Calculated properties

| formula | symmetry | system | functional | ²⁷Al nuclear quadrupole coupling constant (NQCC) [MHz] | spin density integrated over the atom's Voronoi cell [electrons] |
|---|---|---|---|---|---|
| ordered Hf0.5Zr0.5O2 | Pc | Al replacing Hf paired with W replacing Hf (Al(Hf)–W(Hf)), polar orthorhombic phase, Hf and Zr in alternate (001) planes, charge -1, spin 1, about C1 symmetry, nucleus: Al with 6 O at 1.89 to 2.13 Å, part of the defect, 3.72 Å from the atom with the most spin | DD-PBE0 on HSE06 geometries | 2.42 | 0.003 |